Computed values

DFT-r2SCAN run on ZrSnGe (P21/m) finished: density = 6.50 g/cm³, energy above competing phases = 104 meV/atom, cohesive energy = 4.76 eV/atom, states at Fermi level = 0.23 per eV per atom
DFT-r2SCAN run on Gd3Sc5O12 (Ia-3d, no. 230) (remark: the magnetic order is undecided) finished: largest atomic moment = 6.90 μB, magnetisation = 0.00 T, lead of parallel spins over the best other order = 0.0 meV per magnetic atom
DFT-r2SCAN run on Mn2Co2Al3 (I4/mmm, no. 139) finished: calculated band gap = 0.00 eV
DFT-HSE06 run on As5F3 (P-3, no. 147) finished: calculated band gap = 2.20 eV
DFT-r2SCAN run on GaHf3N5 (Imm2) finished: energy of formation = -1.52 eV/atom
DFT-r2SCAN run on ScMoN2 (Fd-3m, no. 227), spin-unpolarized finished: energy of formation = -1.29 eV/atom
DFT-r2SCAN run on Ag2Zn2O5 (P1, no. 1) finished: density = 5.97 g/cm³, energy above competing phases = 55 meV/atom, cohesive energy = 3.29 eV/atom
DFT-r2SCAN run on Bi3ZrIr4O14(11-20) (R-3m, no. 166) finished: surface energy = 1.18 J/m2
DFT-r2SCAN run on Sc2SnGe (C2/m, no. 12) finished: energy of formation = -0.71 eV/atom
DFT-r2SCAN run on Sc3MoN5 (R-3m) finished: net moment = 0.00 μB/atom
DFT-HSE06 run on MgCN2 (Pnma, no. 62) finished: calculated least direct gap = 5.72 eV
DFT-r2SCAN run on CuBS2 (P-1, no. 2) finished: net moment = 0.00 μB/atom